RPBE//r2SCAN+rVV10 predicts that the reaction O-H* + Ti(OiPr)4 → O-Ti(OiPr)3* + iPrOH (first ligand exchange) on wurtzite ZnO(0001) with a bridging hydroxyl coverage of 5.6 OH/nm² (lateral cell area of 1.08 nm²) (remark: not checked against measurements; the polar slab has an unscreened field) has a pre-reaction adsorption energy, negative when bound of 0.82 eV, a ΔE_rxn from the separated reactants to the separated products of -0.04 eV, a reaction energy ΔE, separated reactants → adsorbed products (before desorption) of 0.70 eV and a desorption energy E_des (gaseous product) of -0.74 eV.

rev-vdW-DF2 on r2SCAN+rVV10 geometries gives the reaction Zn-O + H2O → Zn-OH + H-O of one molecule with one Zn-O bond in non-crystalline ZnSnO3 (one typical site, d(Zn–O) = 2.06 Å, ∠Zn–O–X = 86°, 109° and 118° to this bond, attacked Zn coordination 4 O, leaving O coordination 3 Zn + 1 Sn) (remark: barely checked against measurements; a learned potential made the glass; other bonds change too; probably about 0.2 eV too low, to judge by coupled cluster on molecules; the search is unsure in glasses with a metal) a transition-state energy relative to the gas-phase molecule and pristine glass of 1.08 eV.

r2SCAN-D4//ωB97X-D3(BJ) gives the reactant complex of the gas-phase oxidative addition TaHCp2 + Cl2 → TaHCp2Cl2 (S = 1) (remark: not checked against measurements; strong spin-orbit coupling is left out) an enthalpy relative to the separated reactants at 298 K of -8.0 kJ/mol.

LC-ωPBE-D3(BJ)/SMD//B3LYP-D4 gives OH⁻ attack on a SiF3-NHSi(CH3)3 cluster representing SiCN with Si–N bond rupture in aqueous medium (extra explicit waters: 3, etchant: 1 M, mechanism: associative) (remark: this method missed its lab check; the change with temperature is unreliable; another path, with a much lower barrier, may be taken instead; ωB97M-V's Si-N barriers are far below those from measured etch rates) a log10 k (Eyring, per bond, k in s⁻¹, 80 °C, 1 M etchant) of 5.7.

DFT (PBEsol) predicts that a single Ag adatom at a triangular-microfacet step edge (B step) on the (0001) face of Ti has a total-energy difference, adatom at the base of the step minus adatom on the terrace of -0.226 eV.

ωB97X-D3(BJ) gives WH3Cl3 + H2 → WH4Cl2 + HCl (gas-phase protonolysis) a length of the first reactant's tungsten–chlorine bond undergoing reaction of 2.26 Å, a MBO of the reacting W–Cl bond in reactant 1 of 1.15, a Hirshfeld partial charge on the W atom of the first reactant of 0.44 e, a length of the reacting H–H bond in the second reactant of 0.76 Å and a second-reactant H–H Mayer bond order for the bond that reacts of 1.00.

HSE06 on r2SCAN geometries predicts that an O atom (of a hydroxyl; neighbours Ga at 1.87 Å (which has 4 O), In at 2.24 Å (6 O), Zn at 2.49 Å (4 O); H at 0.973 Å; 0.97 Å from the defect) at interstitial H (charge +1; as a hydroxyl; nearest metals Ga at 2.3 Å, Ga at 2.6 Å, In at 2.7 Å, Zn at 3.0 Å and Ga at 3.2 Å) in amorphous phase of In-Ga-Zn-O with 1:4:1 cation stoichiometry (remark: such values missed their lab check; a learned potential made the glass; the sign means little, as η is near 1) has a ¹⁷O C_Q of -5.19 MHz and a η (EFG) of 0.95.

rev-vdW-DF2 with HSE06 band edges predicts that a C-for-Sn substitution (CSn) in Zn2SnO4 (zinc orthostannate) [P4122] (using elemental reference phases for the atomic chemical potentials) (remark: not checked against measurements) has a defect formation energy with EF halfway between the VBM and CBM of 3.27 eV and an equilibrium charge state for a mid-gap Fermi level of 0.00 e.